First-principles data

Crystal & Theory & Remark & Result \\
\hline
amorphous Ge$_8$Te$_{75}$S$_{17}$ (at.%) & r2SCAN with HSE06's shift & a learned potential made the glass; this method failed a lab check: Tauc gap, between like materials & theoretical optical band gap (Tauc) 0.589 eV \\
amorphous Ge39As22Se39 & r2SCAN with HSE06's shift & a learned potential made the glass & refractive index at 1550 nm 3.747 \\
a-Ta–Pb–O (25.2 at.% Ta, 5.9 at.% Pb and 68.9 at.% O) & r2SCAN+rVV10 & a learned potential made the glass & gravimetric density 7.731 g/cm^3; E-modulus 68.0 GPa; mean number of nearest neighbours around a cation 5.69; average bond distance 2.087 Å; per-atom formation energy -2.84 eV atom⁻¹ \\
amorphous (ZnO)$_{0.71}$(SiO$_2$)$_{0.29}$ & r2SCAN meta-GGA & a learned potential made the glass & static dielectric constant ε$_0$ 9.42 \\
amorphous (Ta$_2$O$_5$)$_{0.449}$(ZnO)$_{0.551}$ & r2SCAN with HSE06's shift & a learned potential made the glass & theoretical optical band gap (Tauc) 4.76 eV; refractive index at 633 nm 2.092 \\
amorphous (Ta$_2$O$_5$)$_{0.449}$(ZrO$_2$)$_{0.551}$ & r2SCAN+rVV10 & a learned potential made the glass & gravimetric density 6.925 g/cm^3; E-modulus 100 GPa; mean number of nearest neighbours around a cation 5.99; average bond distance 2.037 Å; per-atom formation energy -3.24 eV atom⁻¹ \\
amorphous (Bi$_2$O$_3$)$_{0.342}$(PbO)$_{0.658}$ & r2SCAN with HSE06's shift & a learned potential made the glass & theoretical optical band gap (Tauc) 2.78 eV; refractive index at 633 nm 2.363 \\
amorphous Zn41Ga30In29 oxide & r2SCAN+rVV10 & a learned potential made the glass & gravimetric density 5.885 g/cm^3; E-modulus 96.6 GPa; mean number of nearest neighbours around a cation 4.66; average bond distance 2.016 Å; per-atom formation energy -1.76 eV atom⁻¹ \\
amorphous (HfO$_2$)$_{0.757}$(Al$_2$O$_3$)$_{0.081}$(MgO)$_{0.162}$ & r2SCAN meta-GGA & a learned potential made the glass & static dielectric constant ε$_0$ 16.0 \\
amorphous ZrO$_2$–SiO$_2$–HfO$_2$ (54 mol% ZrO$_2$, 35 mol% SiO$_2$, 11 mol% HfO$_2$) & r2SCAN with HSE06's shift & a learned potential made the glass & theoretical optical band gap (Tauc) 5.39 eV; refractive index at 633 nm 1.957 \\
amorphous (Ta$_2$O$_5$)$_{0.331}$(ZrO$_2$)$_{0.496}$(Al$_2$O$_3$)$_{0.173}$ & r2SCAN with HSE06's shift & a learned potential made the glass & theoretical optical band gap (Tauc) 4.84 eV; refractive index at 633 nm 2.066 \\
amorphous Ge$_{39}$Se$_{61}$ (at.%) & HSE06 hybrid DFT & a learned potential made the glass & theoretical E$_g$ excluding tail states 2.04 eV \\
amorphous (SiO$_2$)$_{0.711}$(B$_2$O$_3$)$_{0.127}$(P$_2$O$_5$)$_{0.078}$(GeO$_2$)$_{0.084}$ & r2SCAN+rVV10 & a learned potential made the glass & gravimetric density 2.332 g/cm^3; E-modulus 51.3 GPa; mean number of nearest neighbours around a cation 3.82; average bond distance 1.576 Å; per-atom formation energy -2.70 eV atom⁻¹ \\
amorphous In80Si13Zn7 oxide & r2SCAN+rVV10 & a learned potential made the glass & gravimetric density 6.187 g/cm^3; E-modulus 95.5 GPa; mean number of nearest neighbours around a cation 5.32; average bond distance 2.099 Å; per-atom formation energy -1.94 eV atom⁻¹ \\
amorphous C$_{65}$B$_{16}$H$_{14}$N$_5$ (2.111 g/cc) & r2SCAN+rVV10 & a learned potential made the glass & E-modulus 215 GPa; mean coordination number (MCN) 3.24; average bond distance 1.485 Å; per-atom formation energy 0.251 eV atom⁻¹; P 1.4 GPa \\
amorphous Si$_{0.61}$Al$_{0.33}$Y$_{0.06}$O$_{1.14}$N$_{0.44}$ & r2SCAN+rVV10 & a learned potential made the glass & gravimetric density 2.976 g/cm^3; E-modulus 137 GPa; mean number of nearest neighbours around a cation 4.27; average bond distance 1.786 Å; per-atom formation energy -2.50 eV atom⁻¹ \\
amorphous In79Sn15Si6 oxide & r2SCAN meta-GGA & a learned potential made the glass & static dielectric constant ε$_0$ 15.4 \\
amorphous Si$_{0.88}$Sr$_{0.12}$O$_{1.23}$N$_{0.43}$ & r2SCAN with HSE06's shift & a learned potential made the glass & theoretical optical band gap (Tauc) 5.57 eV; refractive index at 633 nm 1.633 \\
amorphous Si93Zr7 oxynitride with 49% N & r2SCAN meta-GGA & a learned potential made the glass & static dielectric constant ε$_0$ 7.18 \\
amorphous Si$_{0.87}$Sr$_{0.07}$B$_{0.06}$O$_{1.31}$N$_{0.39}$ & r2SCAN with HSE06's shift & a learned potential made the glass & theoretical optical band gap (Tauc) 5.50 eV; refractive index at 633 nm 1.623 \\
amorphous In$_2$O$_3$–SnO$_2$ (52.7 mol% In$_2$O$_3$, 47.3 mol% SnO$_2$) & r2SCAN with HSE06's shift & a learned potential made the glass & refractive index at 633 nm 2.112 \\
amorphous Zr61N39 & r2SCAN meta-GGA & a learned potential made the glass & gravimetric density 6.445 g/cm^3; mean coordination number (MCN) 9.93; average bond distance 2.795 Å; per-atom formation energy -1.25 eV atom⁻¹ \\
amorphous B70P30 oxide & r2SCAN+rVV10 & a learned potential made the glass & gravimetric density 2.237 g/cm^3; E-modulus 55.8 GPa; mean number of nearest neighbours around a cation 3.50; average bond distance 1.438 Å; per-atom formation energy -2.42 eV atom⁻¹ \\
amorphous ZrO$_2$–HfO$_2$–TiO$_2$ (47 mol% ZrO$_2$, 30 mol% HfO$_2$, 23 mol% TiO$_2$) & r2SCAN+rVV10 & a learned potential made the glass & gravimetric density 6.355 g/cm^3; E-modulus 129 GPa; mean number of nearest neighbours around a cation 6.34; average bond distance 2.092 Å; per-atom formation energy -3.60 eV atom⁻¹ \\